DFT (PBEsol) predicts that the titanium–hydrogen complex (Ti_{Mo}–H_{i}) in molybdenite (MoS2) (space group P63/mmc, #194) (2H polytype, at the measured lattice, charge -1, Cs symmetry, local vibrational mode: the highest of 3, mainly a stretch of S-H) (remark: the structure may be metastable in r2SCAN) has a harmonic vibrational wavenumber of 2359 cm-1.
r2SCAN+rVV10 predicts that the band of the antisymmetric Hf-N stretch of NH2 bonded to Hf (mixed with the torsion of NH2 bonded to Al; wag of NH2 bonded to Al; one mode per cell) at the reacting site after the step N-H* + N-Hf(NH2)3* → (N)2Hf(NH2)2* + NH3 (earlier: HfCl4 binds at N-H and loses Cl as HCl, then NH3 replaces the grafted group's Cl with NH2, releasing HCl (three times)) on AlN(10-10) with 1 ML NH2 atop surface Al and 1 ML H atop surface N (one per site) (computational cell 0.9 nm² in area) (remark: the product may have lower forms) has an ω_harm of 587 cm-1.
rev-vdW-DF2 predicts that the band of the antisymmetric Ge-H stretch of GeH3 bonded to Ge (2 modes per cell) at the reacting site after the step Ge2H6(g) → GeH3* + GeH3* (at two bonded surface atoms (bare Ge and bare Ge)) on H-terminated Si(110) (apart from the reaction site) (computational cell 1.3 nm² in area) (remark: the product may have lower forms) has an intensity-weighted harmonic frequency ΣI_iω_i/ΣI_i of 2054 cm-1.
DFT (PBEsol) predicts that the band of the antisymmetric N-C stretch of CH3 bonded to N (the higher in wavenumber of 2 such; one mode per cell) at the reacting site after the step O-H* + SiMe2(NMe2)2 → O-SiMe(NMe2)2* + CH4 on Q³ α-cristobalite SiO2(101) surface (4.9 SiOH nm⁻²) (computational cell 1.6 nm² in area) (remark: such values missed their lab check in r2SCAN+rVV10; the product may have lower forms) has an ω_harm of 1211 cm-1.
r2SCAN+rVV10 predicts that the band of the bend of OH bonded to Ga and In (the 4th highest in wavenumber of 5 such; one mode per cell) at the reacting site after the step O-SiH2(NEt2)* + H2O → O-SiH2(OH)* + HNEt2 (earlier: SiH2(NEt2)2 binds at O-H and loses NEt2 as HNEt2) on OH-terminated amorphous InGaZnO4 (6.9 OH nm⁻²) (computational cell 1.2 nm² in area) (remark: such values missed their lab check in r2SCAN+rVV10; one small patch, and a learned potential made the glass; the product may have lower forms) has an ω_harm of 817 cm-1 and a harmonic frequency with H replaced by D of 638 cm-1.
r2SCAN meta-GGA gives the boron–boron complex (B_{Ga}–B_{Ga}) in wurtzite GaN (charge +1, C1 symmetry, local vibrational mode: the 3rd highest of 13 found about its light atoms, mostly of atoms other than the defect's B and B) (remark: further local modes may be missing) a harmonic vibrational wavenumber of 811 cm-1.
HSE06 at r2SCAN's lattice gives the hydrogen–hydrogen complex (H_{i}–H_{i}) in hexagonal La2O3 (charge 0, C2h symmetry, local vibrational mode: the 3rd highest of 4, mainly a rattling of the whole H2 molecule) a harmonic vibrational wavenumber of 712 cm-1.
DFT (PBEsol) predicts that the band of the bend of CH bonded to two C and Ir (mixed with the C-C stretch of CH bonded to two C and Ir; bend of CH bonded to two C and Pt; the 4th highest in wavenumber of 6 such; one mode per cell) at the reacting site after the step Pt(MeCp)Me3 → Pt(MeCp)Me2* + Me* on Ir(111) (clean) (computational cell 1.0 nm² in area) (remark: such values missed their lab check in r2SCAN+rVV10; other bonds also changed, which the equation doesn't show; the product may have lower forms) has an ω_harm of 921 cm-1.
r2SCAN meta-GGA gives interstitial C next to interstitial C in 4H-SiC (space group P63mc) (4H polytype, charge +1, Cs symmetry, local vibrational mode: the 4th highest of 4, mostly of atoms other than the defect's C and C, in a phonon gap) (remark: its lab check passed, but had no case like this) a harmonic vibrational wavenumber of 688 cm-1, a harmonic LVM frequency ω of the doubly ¹³C-labeled defect (both ¹²C replaced) of 686 cm-1 and a harmonic wavenumber for ¹²C → ¹³C substitution at a site 1.43 Å from the C atom of the defect of 677 cm-1.
DFT (PBEsol) gives the band of the bend of OH bonded to Hf (one mode per cell) at the reacting site before the step O-H* + SiCl4 → O-SiCl3* + HCl on hydroxylated (-111)-oriented monoclinic HfO2 surface with 2.3 × 10¹⁴ terminal and 2.3 × 10¹⁴ bridging OH per cm² (computational cell 1.3 nm² in area) (remark: such values missed their lab check in r2SCAN+rVV10) an ω_harm of 689 cm-1.
HSE06 at r2SCAN's lattice gives the vacancy–hydrogen complex (V_{Sc}–H_{i}) in C-type Sc2O3 (charge -2, C1 symmetry, local vibrational mode: the 3rd highest of 3, a bend or wag of H across its bond to O) a harmonic vibrational wavenumber of 787 cm-1.
PBEsol at r2SCAN's lattice predicts that the silicon–oxygen complex (Si_{Hf}–O_{i}) in ordered Hf0.5Zr0.5O2 (space group Pc, #7) (polar orthorhombic phase, Hf and Zr in alternate (001) planes, charge +2, at a 4-fold site of O, C1 symmetry, local vibrational mode: the highest of 5, mainly a stretch of O-O) (remark: its lab check passed, but had no case like this) has a harmonic vibrational wavenumber of 927 cm-1.
DFT (PBEsol) gives the band of the C-H stretch of CH bonded to two C and Ru (5 modes per cell) at the reacting site after the step RuCp2 → Ru(C5H5)* + C5H5* on bare Mo(110) (1.1 nm² cell) (remark: such values missed their lab check in r2SCAN+rVV10; the product may have lower forms) an intensity-weighted harmonic frequency ΣI_iω_i/ΣI_i of 3162 cm-1.
r2SCAN+rVV10 gives the band of the symmetric Ru-O stretch of O bonded to C and three Ru (mixed with the motion of the slab's own bonds; skeletal bend at Ru bonded to O and 9 Ru; one mode per cell) at the reacting site before the step OMe* → H2C=O* + H* (earlier: OMe is adsorbed alone) on Ru(0001) (clean) (computational cell 1.0 nm² in area) (remark: such values missed their lab check in r2SCAN+rVV10) an ω_harm of 341 cm-1 and a harmonic frequency with H replaced by D of 326 cm-1.
HSE06 at r2SCAN's lattice predicts that the hydrogen–hydrogen complex (H_{i}–H_{i}) in rhombohedral LaAlO3 (space group R-3c, #167) (charge +2, Ci symmetry, local vibrational mode: the highest of 5, shared by the defect's H and H) has a harmonic vibrational wavenumber of 3492 cm-1.
DFT (PBEsol) predicts that the band of the bend of OH bonded to Si (mixed with the Si-O stretch of OH bonded to Si; motion of the slab's own bonds; 2 modes per cell) at the reacting site after the step O-H* + SiMe3(NMe2) → O-SiMe3* + HNMe2 on Si0.5Ge0.5(100) in which the dimer Si carries OH and the dimer Ge carries H, alternating sides along the row (computational cell 1.2 nm² in area) (remark: one random arrangement of the alloy; the product may have lower forms) has an intensity-weighted harmonic frequency ΣI_iω_i/ΣI_i of 883 cm-1.
RPBE at r2SCAN's lattice gives the fluorine–phosphorus complex (F_{O}–P_{Si}) in zircon (ZrSiO4) (charge 0, Cs symmetry, local vibrational mode: the only one, mostly of atoms other than the defect's P and F, in a phonon gap) (remark: its lab check passed, but had no case like this) a harmonic vibrational wavenumber of 825 cm-1.
r2SCAN meta-GGA predicts that the oxygen–yttrium complex (O_{F}–Y_{Ca}) in fluorite CaF2 (charge 0, C3v symmetry, local vibrational mode: the highest of 2, mainly a stretch of Y-O) has a harmonic vibrational wavenumber of 565 cm-1 and a harmonic frequency ω with the defect oxygen atom labeled as ¹⁸O instead of ¹⁶O of 540 cm-1.
rev-vdW-DF2 predicts that the band of the Si-N stretch of NH bonded to Hf and Si (one mode per cell) at the reacting site after the step N-Hf(NH2)(NMe2)2* + NH3 → N-Hf(NH2)2(NMe2)* + HNMe2 (earlier: Hf(NMe2)4 binds at N-H and loses NMe2 as HNMe2, then NH3 replaces the grafted group's NMe2 with NH2, releasing HNMe2) on β-Si3N4(0001) with 6.0 NH2/nm² and 6.0 NH/nm² (computational cell 1.5 nm² in area) (remark: such values missed their lab check in r2SCAN+rVV10; the product may have lower forms) has an ω_harm of 891 cm-1.
r2SCAN meta-GGA predicts that the beryllium–phosphorus complex (Be_{In}–P_{In}) in zinc-blende InP (space group F-43m, #216) (charge 0, Cs symmetry, local vibrational mode: the 12th highest of 13 found about its light atoms, in a phonon gap) (remark: its lab check passed, but had no case like this; further local modes may be missing) has a harmonic vibrational wavenumber of 197 cm-1.
PBEsol at r2SCAN's lattice predicts that the arsenic–hydrogen complex (As_{B}–H_{i}) in cubic BAs (space group F-43m, #216) (charge -1, C3v symmetry, local vibrational mode: the highest of 2, mainly a stretch of As-H) has a harmonic frequency calculated in the 64-atom host supercell with one k-point of 1658 cm-1.
DFT (PBEsol) predicts that the band of the Mo-F stretch of F bonded to Mo (the higher in wavenumber of 2 such; one mode per cell) at the reacting site after the step O-H* + MoF6 → O-MoF5* + HF on hydroxylated alpha-Al2O3 (0001) carrying 15.3 × 10¹⁴ bridging OH/cm² (computational cell 1.4 nm² in area) (remark: such values missed their lab check in r2SCAN+rVV10; the product may have lower forms) has an ω_harm of 662 cm-1.
RPBE at r2SCAN's lattice predicts that Ge on Y's site next to Si on Y's site in cubic Y2O3 (space group Ia-3) (charge +2, C1 symmetry, local vibrational mode: the 3rd highest of 4 found about its light atoms) (remark: its lab check passed, but had no case like this) has a harmonic vibrational wavenumber of 738 cm-1.
r2SCAN+rVV10 gives the band of the C-H stretch of CH3 bonded to two Rh (the higher in wavenumber of 2 such; one mode per cell) at the reacting site after the step AlMe3 → AlMe2* + Me* on Rh(111) (clean) (computational cell 1.0 nm² in area) (remark: such values missed their lab check in r2SCAN+rVV10; the product may have lower forms) an ω_harm of 2984 cm-1, an anharmonicity-corrected wavenumber (Morse model) of 2847 cm-1 and a harmonic frequency with H replaced by D of 2161 cm-1.
PBEsol at r2SCAN's lattice predicts that Mg on Ga's site next to Si on Ga's site in zinc-blende GaP (space group F-43m) (charge 0, Cs symmetry, local vibrational mode: the 2nd highest of 4 found about its light atoms) has a harmonic frequency calculated in the 64-atom host supercell with one k-point of 444 cm-1.
r2SCAN meta-GGA predicts that the oxygen–silicon complex (O_{As}–Si_{Ga}) in ZB GaAs (charge +2, Cs symmetry, local vibrational mode: the 4th highest of 4) has a harmonic vibrational wavenumber of 329 cm-1, a wavenumber ν̃ in the harmonic approximation (Si-30 replacing Si-28 on the defect's Si site) of 322 cm-1 and a harmonic frequency ω with the defect oxygen atom labeled as ¹⁸O instead of ¹⁶O of 325 cm-1.